Computed values

Zn incorporated on the Al sublattice adjacent to Mg incorporated on the Al sublattice (Zn_Al–Mg_Al) in wurtzite aluminum nitride (P6₃mc) (charge +1, spin 3/2, about C1 symmetry, nucleus: N with 2 Al at 1.87 Å, 1 Zn at 2.00 Å and 1 Mg at 2.04 Å, 3.31 Å from the atom with the most spin) was studied in HSE06 (remark: the ground state is unsure), where its net p spin on the atom (in its PAW sphere) equals 0.372 electrons.
Within HSE06, B on Si's site next to interstitial Na in alpha-quartz SiO2 (P3221) (charge -1, spin 1/2, about C1 symmetry, nucleus: O with 2 Si at 1.62 to 1.63 Å, 3.26 Å from the atom with the most spin) (remark: this charge is never the stable one) is found to have a net p spin on the atom (in its PAW sphere) of 0.010 electrons.
Within HSE06, Os incorporated on the Ga sublattice (Os_Ga) in α-gallium nitride (charge +2, spin 1/2, about Cs symmetry, nucleus: N with 1 Os at 1.96 Å and 3 Ga at 2.01 to 2.03 Å, 1.96 Å from the atom with the most spin) is found to have a net p spin on the atom (in its PAW sphere) of 0.031 electrons.
An O vacancy defect adjacent to Ba incorporated on the Hf sublattice (Vac_O–Ba_Hf) in baddeleyite-type hafnium oxide (charge -1, spin 1/2, on the O site with 3 Hf at a mean 2.08 Å, about C1 symmetry, nucleus: O with 3 Hf at 2.06 to 2.17 Å, 3.71 Å from the atom with the most spin) was studied in HSE06, where its net p spin on the atom (in its PAW sphere) equals 0.004 electrons.
A native O interstitial adjacent to La incorporated on the Al sublattice (Oᵢ–La_Al) in alpha-alumina (charge +2, spin 1, about C1 symmetry, nucleus: O with 1 O at 1.32 Å, 1 Al at 1.79 Å and 1 La at 2.52 Å, part of the defect, 3.96 Å from the atom with the most spin) was studied in HSE06, where its net p spin on the atom (in its PAW sphere) equals 0.444 electrons.
Within HSE06, Al on Y's site next to Si on Y's site in cubic Y2O3 (Ia-3) (charge 0, spin 1/2, on the Y site with 6 O at a mean 2.28 Å and the Y site with 6 O at a mean 2.28 Å, about C1 symmetry, nucleus: O with 4 Y at 2.22 to 2.37 Å, 2.37 Å from the atom with the most spin) (remark: this charge is never the stable one) is found to have a net p spin on the atom (in its PAW sphere) of 0.012 electrons.
Within HSE06, Al on Zr's site next to interstitial H in HfZrO4 (Pc) (polar orthorhombic phase, Hf and Zr in alternate (001) planes, charge +1, spin 1/2, about C1 symmetry, nucleus: O with 1 Zr at 2.04 Å, 1 Hf at 2.11 Å and 1 O at 2.28 Å, with the most spin) (remark: a lower, rearranged state exists) is found to have a net p spin on the atom (in its PAW sphere) of 0.523 electrons.
Within HSE06, a Si-on-Hf antisite defect adjacent to La incorporated on the Hf sublattice (Si_Hf–La_Hf) in tetragonal hafnium silicate (I4₁/amd) (charge -2, spin 1/2, about C1 symmetry, nucleus: O with 1 Si at 1.59 Å and 1 Hf at 2.09 Å, 2.66 Å from the atom with the most spin) is found to have a net p spin on the atom (in its PAW sphere) of 0.030 electrons.